Calculations on the bond scission of adsorbed MoO(OH)Cl2 that gives MoO2Cl2* and H* on molybdenum (111) with harmonic transition-state theory on RPBE//rev-vdW-DF2 yield a log10 of the forward rate constant in s⁻¹ at 200 °C of 4.5, a log10 of the forward rate constant in s⁻¹ at 300 °C of 6.0, a log10 of the forward rate constant in s⁻¹ at 400 °C of 7.0 and a log10(k_rev/s⁻¹) at 300 °C, per site at unit coverages of 0.4.
Calculations on the reaction Rh(MeCp)* + O* → Rh* + cyclo[C(CH3)(O)CHCHCHCH]* on Rh(211) with harmonic transition-state theory on r²SCAN+rVV10//rev-vdW-DF2 (remark: the same calculation in rev-vdW-DF2 missed its lab check on barriers; the saddle is only one stage's, and another may be higher; a much lower path may exist; DFT didn't follow the whole path; the slab's lower magnetic state isn't used) yield a log10 of the forward rate constant in site⁻¹ s⁻¹ at 200 °C and unit coverages of -10.9, a log10 of the forward rate constant in site⁻¹ s⁻¹ at 300 °C and unit coverages of -6.7, a log10 of the forward rate constant in site⁻¹ s⁻¹ at 400 °C and unit coverages of -3.8 and a log10(k_rev/s⁻¹) at 300 °C, per site at unit coverages of 3.7.
With harmonic transition-state theory on optB88-vdW//rev-vdW-DF2, we obtain for the bond scission of adsorbed CH2CH2CHC that gives CHCH2CHC* and H* on ruthenium (0001) (remark: the same calculation in rev-vdW-DF2 missed its lab check on barriers) a log10 of the forward rate constant in s⁻¹ at 200 °C of 9.3, a log10 of the forward rate constant in s⁻¹ at 300 °C of 10.0, a log10 of the forward rate constant in s⁻¹ at 400 °C of 10.4 and a log10(k_rev/s⁻¹) at 300 °C, per site at unit coverages of 6.8.
Calculations on the reaction cod* → cyclo[CCH2CH2CHCHCH2CH2CH]* + H* on Ir(111) (cod: 1,5-cyclooctadiene) with harmonic transition-state theory on optB88-vdW//rev-vdW-DF2 (remark: the same calculation in rev-vdW-DF2 missed its lab check on barriers) yield a log10 of the forward rate constant in s⁻¹ at 200 °C of 11.3, a log10 of the forward rate constant in s⁻¹ at 300 °C of 11.5, a log10 of the forward rate constant in s⁻¹ at 400 °C of 11.7, a log10(k_rev/s⁻¹) at 300 °C, per site at unit coverages of 7.5 and a log10 γ at 300 °C, γ = reaction probability per gas-surface collision of 0.0.
Calculations on CH3CCHC* → CH2CCHC* + H* on Co/Si-terminated CoSi2(110) with harmonic transition-state theory on r²SCAN+rVV10//rev-vdW-DF2 (remark: the same calculation in rev-vdW-DF2 missed its lab check on barriers) yield a log10 of the forward rate constant in s⁻¹ at 200 °C of 9.7, a log10 of the forward rate constant in s⁻¹ at 300 °C of 10.2, a log10 of the forward rate constant in s⁻¹ at 400 °C of 10.5 and a log10(k_rev/s⁻¹) at 300 °C, per site at unit coverages of 10.3.
With harmonic transition-state theory on rev-vdW-DF2, we obtain for H loss from CH2NH2* to give CH2NH* and H* on the Si-terminated (10-11) facet of hexagonal-phase MoSi2 (remark: this method missed its lab check on barriers; the surface itself rearranges) a log10 of the forward rate constant in s⁻¹ at 200 °C of 5.5, a log10 of the forward rate constant in s⁻¹ at 300 °C of 6.8 and a log10 of the forward rate constant in s⁻¹ at 400 °C of 7.8.